Computed values

When a Ga atom (bonded to 4 O at 1.82 to 1.85 Å) in low-density a-InGaZnO4 model with ρ = 5.53 g·cm⁻³ (quenched structure 8, no defects) is calculated with HSE06 on r2SCAN geometries (remark: such values missed their lab check; a learned potential made the glass), the ⁷¹Ga C_Q is -7.7 MHz.